First-principles data

With r²SCAN+rVV10//rev-vdW-DF2, we obtain for CH3CH2OH(a) → CH3CH2O(a) + H(a) on Ru(0001) precovered with 1.3 2,4-dimethylpentadienyl/nm² (1.59 nm² cell, dmpd: 2,4-dimethylpentadienyl) (remark: not checked against measurements) a ΔE_rxn (species adsorbed separately) of -0.74 eV.
With rev-vdW-DF2, we obtain for the dissociation of adsorbed CH3CH2I into adsorbed C2H5 and I on Cl-precovered Mo(110) (8.9 Cl atoms per nm²) (1.12 nm² cell) (remark: not checked against measurements; the layer rearranges into a higher form than its reference, and a lower one may exist) a ΔE_rxn (species adsorbed separately) of 0.44 eV.
Calculations on the ligand transfer F* + Al(CH3)3 → CH3* + AlF(CH3)2, which hands CH3 to a top Al atom (originally bonded to 2 O and 2 F; already with 1 CH3 in place of as many F) on α-Al2O3(0001) slab with a fluorinated surface holding 10.2 F per nm² (1.37 nm² cell) with HSE06-D3(BJ)//r²SCAN+rVV10 (remark: not checked against measurements; the ligand ends on another atom; the starting surface has a lower form) yield a ΔEr from isolated reactants to desorbed products of -0.43 eV.
Calculations on the reaction Rh(MeCp)(chd)* + H* → Rh(chd)* + MeCpH* on Rh(100) (MeCpH: 1-methylcyclopentadiene, chd: 1,3-cyclohexadiene) with optB88-vdW//rev-vdW-DF2 (remark: this method puts whole depositions too far uphill; an adsorbed state has a lower form, perhaps behind a barrier) yield a ΔE_rxn (species adsorbed separately) of -2.20 eV.
Calculations on the reaction HfHCpN* → HfCpN* + H* on Hf/N-terminated HfN(100) with r²SCAN+rVV10//rev-vdW-DF2 (remark: this method puts whole depositions too far uphill) yield a ΔE_rxn (species adsorbed separately) of 0.79 eV.
With optB88-vdW//rev-vdW-DF2, we obtain for the reaction cyclo[CH2CH2CH2CHCHCH]* → chd* + H* on Ir(100) (chd: 1,3-cyclohexadiene) (remark: not checked against measurements) a ΔE_rxn (species adsorbed separately) of -0.48 eV.
With RPBE//rev-vdW-DF2, we obtain for the reaction between adsorbed Al(N(CH3)2)2 and adsorbed NiCl2 yielding Al(N(CH3)2)2Cl and NiCl adsorbates on aluminum-terminated Ni2Al3(10-11) (remark: this method puts whole depositions too far uphill) a ΔE_rxn (species adsorbed separately) of -0.59 eV.
Calculations on surface decomposition of CH3NH2* to CH3NH* + H* on the Al termination of NiAl(100) with RPBE//rev-vdW-DF2 (remark: not checked against measurements) yield a ΔE_rxn (species adsorbed separately) of -0.75 eV.
Calculations on the surface reaction SiH4* → SiH3* + H* on CoSi (100), Co/Si-terminated, carrying 1.9 EtCp per nm² beforehand (1.56 nm² cell) with optB88-vdW//rev-vdW-DF2 (remark: not checked against measurements; it may split as it lands) yield a ΔE_rxn (species adsorbed separately) of -0.20 eV.
With RPBE//rev-vdW-DF2, we obtain for the reaction CH3CH* → CH3* + CH* on Mo/Si-terminated tetragonal MoSi2(110) (remark: not checked against measurements) a ΔE_rxn (species adsorbed separately) of -0.31 eV.
With optB88-vdW//rev-vdW-DF2, we obtain for the reaction H2* → 2 H* on Si-terminated IrSi(011) (axes b < a < c) precovered with 12.7 H per nm² (1.57 nm² cell) (remark: not checked against measurements) a ΔE_rxn (species adsorbed separately) of -0.29 eV.
Calculations on the reaction Zn-O + H2 → Zn-H + H-O of one molecule with one Zn-O bond in ZnSnO3 glass (at one 2.07 Å bond picked as typical, with the attacked Zn bonded to 4 O, and the leaving O to 3 Zn and 1 Sn at angles of 80°, 109° and 125° to the bond) with r²SCAN on r²SCAN+rVV10 geometries (remark: the same calculation in r2SCAN+rVV10 missed its lab check on reaction energies; a learned potential made the glass; other bonds change too; the search is unsure in glasses with a metal; reducing the cations instead may be far more favourable; the energy may include a settling of the glass) yield a reaction energy relative to the gas-phase molecule and the pristine glass (negative = exothermic) of 1.68 eV.